Crystal	Space group	System	Method	Remark	Result	measured
NiCdO2	Pmmm	cell parameters taken from MgNiO2	hybrid DFT (HSE06)	-	largest spin moment on one atom 1.687 μB	-
OsSc2LiO6	P21/c	+1.5% equibiaxial strain in (001)	DFT (r2SCAN)	-	largest spin moment on one atom 2.116 μB; energy relative to the unstrained cell 3.534 meV/atom; mean in-plane stress, positive in tension 3.620 GPa	-
C14H10Br4FeS9	P-1	at 4 GPa	BEEF-vdW	doubtful: the cell isn't fully relaxed	largest spin moment on one atom 3.630 μB	-
VCr2CdO6	R3	under uniaxial strain of +3% in the [11-20] direction	DFT (r2SCAN)	-	largest spin moment on one atom 2.576 μB; uniaxial stress, positive in tension 5.277 GPa	-
Cr2Mo3C2N3	I4mm	-	hybrid DFT (HSE06)	doubtful	largest spin moment on one atom 2.867 μB	-
ilmenite NiTiO3	R-3	-	DFT (PBEsol)	-	largest spin moment on one atom 1.453 μB	ordered moment 2.3 μB (for Ni, neutron diffraction)
GaCoB2O6	R-3	alternating spin-up and spin-down (10-10) planes	DFT (r2SCAN)	-	largest spin moment on one atom 3.083 μB	-
MnCdTe2	Cm	-	DFT (LDA)	-	largest spin moment on one atom 4.639 μB	-